r2SCAN+rVV10 run on MoSnPtS6 (space group Cm) finished: softest optical mode frequency at q = 0 (negative if unstable) = 60.00 cm^-1
MACE-MPA-0 (machine-learned potential) run on V6Mo3ZnRu2 intermetallic (space group Immm, orthorhombic) finished: softest optical mode frequency at q = 0 (negative if unstable) = 131.0 cm^-1
DFT-PBEsol run on C3Ge7Si4 (space group R3m, rhombohedral) finished: softest optical mode frequency at q = 0 (negative if unstable) = 46.76 cm^-1
rev-vdW-DF2 run on HfSe2 (hafnium selenide) (space group R-3m, rhombohedral), under 0.5 GPa pressure finished: softest optical mode frequency at q = 0 (negative if unstable) = 91.42 cm^-1, κl,avg (300 K) = 7.415 W/mK, phonon thermal conductivity perpendicular to the c-axis at 300 K = 10.08 W/mK, phonon thermal conductivity along the c-axis at 300 K = 2.087 W/mK, κl,avg (300 K, no isotope scattering) = 7.480 W/mK
DFT (LDA) run on In2PdNi intermetallic (space group P4/mmm, tetragonal) finished: softest optical mode frequency at q = 0 (negative if unstable) = 46.41 cm^-1
DFT-r2SCAN run on Sr6AlFeO2 (strontium aluminum iron oxide) (space group Fm-3m, cubic), uniaxial strain ∥ [111]: -1.5%, transverse dimensions constant (remark: doubtful) finished: softest optical mode frequency at q = 0 (negative if unstable) = -34.95 cm^-1
DFT-PBEsol run on Cd2Zn3S2Se3 (space group Imm2) finished: softest optical mode frequency at q = 0 (negative if unstable) = 34.27 cm^-1
rev-vdW-DF2 run on NS (space group P21/c), at 1.5 GPa (remark: doubtful: a label or description may not fit the structure that was computed) finished: softest optical mode frequency at q = 0 (negative if unstable) = 101.2 cm^-1
DFT-PBEsol run on CdSn2O5 (space group Cmcm) finished: softest optical mode frequency at q = 0 (negative if unstable) = 63.90 cm^-1
DFT-PBEsol run on RhNiCuGa intermetallic (space group F-43m, cubic) finished: softest optical mode frequency at q = 0 (negative if unstable) = 184.6 cm^-1
PET-OMat-S (machine-learned potential) run on CaScSeTe (space group R3m, rhombohedral) finished: softest optical mode frequency at q = 0 (negative if unstable) = 115.5 cm^-1
HISS run on VW2 intermetallic (space group I4/mmm, tetragonal) finished: softest optical mode frequency at q = 0 (negative if unstable) = 161.7 cm^-1
rVV10 run on S2Sb2Se (space group R-3m, rhombohedral), under 4.5 GPa pressure finished: softest optical mode frequency at q = 0 (negative if unstable) = 61.05 cm^-1
PET-OMAD-S (machine-learned potential) run on ordered Na0.5Rb0.5SrCl3 (space group R3, rhombohedral) finished: softest optical mode frequency at q = 0 (negative if unstable) = 61.99 cm^-1
DFT-PBEsol run on CN2Nb3 (space group I4/mmm, tetragonal) finished: softest optical mode frequency at q = 0 (negative if unstable) = 126.6 cm^-1
DFT-HSE06 run on antiperovskite AlCGd3, under biaxial strain of -2.4% in the (001) plane finished: softest optical mode frequency at q = 0 (negative if unstable) = -92.96 cm^-1
r2SCAN+D3(BJ) run on 4Hb-S2Ta (space group P6_3/mmc, hexagonal), under biaxial strain of -1.5% in the (11-20) plane finished: softest optical mode frequency at q = 0 (negative if unstable) = 21.96 cm^-1
DFT-HSE06 run on NiAlGe (nickel aluminum germanide) (space group F-43m, cubic), uniaxial strain ∥ [110]: +2.4%, transverse dimensions constant finished: softest optical mode frequency at q = 0 (negative if unstable) = 195.5 cm^-1
DFT-PBEsol run on ordered Sn0.75Ge0.25O2 (space group P-4m2, tetragonal), under biaxial strain of -1% in the (110) plane finished: softest optical mode frequency at q = 0 (negative if unstable) = 49.42 cm^-1, average high-frequency dielectric constant = 4.231, static refractive index n(0) averaged over directions = 2.057
DFT-PBEsol run on CrB-type BTa, under biaxial strain of +0.8% in the (001) plane finished: softest optical mode frequency at q = 0 (negative if unstable) = 165.9 cm^-1
DFT-PBEsol run on LaAuAl6 intermetallic (space group P4/mmm, tetragonal) finished: softest optical mode frequency at q = 0 (negative if unstable) = 63.81 cm^-1
DFT-r2SCAN run on stannite Cu2ZnGeSe4 (space group I-42m), +2% biaxial strain in the (001) plane, other dimensions held finished: softest optical mode frequency at q = 0 (negative if unstable) = 65.30 cm^-1
PET-OMat-S (machine-learned potential) run on ordered Mg0.2Cd0.8Se0.4Te0.6 (space group R3m, rhombohedral) finished: softest optical mode frequency at q = 0 (negative if unstable) = 21.71 cm^-1
DFT-r2SCAN run on BrClH2K4 (space group P2/m, monoclinic), under 6 GPa pressure finished: softest optical mode frequency at q = 0 (negative if unstable) = 45.72 cm^-1, average high-frequency dielectric constant = 2.679, static refractive index n(0) averaged over directions = 1.637
rVV10 run on ordered WS1.5Te0.5 (space group P3m1, trigonal), uniaxial strain ∥ [11-20]: +2%, transverse dimensions constant finished: softest optical mode frequency at q = 0 (negative if unstable) = 21.71 cm^-1
DFT-HSE06 run on IrZnCuGa intermetallic (space group F-43m, cubic) finished: softest optical mode frequency at q = 0 (negative if unstable) = 115.6 cm^-1
DFT-PBEsol run on O2Si (space group C2, monoclinic), uniaxial strain ∥ [100]: +1.5%, transverse dimensions constant finished: softest optical mode frequency at q = 0 (negative if unstable) = 59.42 cm^-1, average high-frequency dielectric constant = 2.051, static refractive index n(0) averaged over directions = 1.432; vs measured: unstrained O2Si (amorphous, fused quartz): refractive index 1.46 (visible); unstrained O2Si (α-quartz, P3121): electronic permittivity 2.4
DFT-PBEsol run on MnPd2PtO6 (manganese palladium platinum oxide) (space group Cmmm, orthorhombic), under biaxial strain of +0.75% in the (001) plane (remark: doubtful) finished: softest optical mode frequency at q = 0 (negative if unstable) = -81.95 cm^-1
DFT-PBEsol run on La2VNiO6 (lanthanum vanadium nickel oxide) (space group R-3, rhombohedral) (remark: not the ground state) finished: softest optical mode frequency at q = 0 (negative if unstable) = 39.01 cm^-1
DFT-PBEsol run on LiTaRuSn intermetallic (space group F-43m, cubic) finished: softest optical mode frequency at q = 0 (negative if unstable) = 157.8 cm^-1, average high-frequency dielectric constant = 22.21, κl,avg (300 K) = 18.78 W/mK, κl,avg (300 K, no isotope scattering) = 19.87 W/mK, static refractive index n(0) averaged over directions = 4.713, linear birefringence (e-ray index minus o-ray index) = 0.000
DFT-HSE06 run on Nb5Ag intermetallic (space group Cmmm, orthorhombic) finished: softest optical mode frequency at q = 0 (negative if unstable) = 97.32 cm^-1
DFT-PBEsol run on Y3Ag4InO8 (yttrium silver indium oxide) (space group R-3m, rhombohedral) finished: softest optical mode frequency at q = 0 (negative if unstable) = 14.18 cm^-1, average high-frequency dielectric constant = 5.303, static refractive index n(0) averaged over directions = 2.303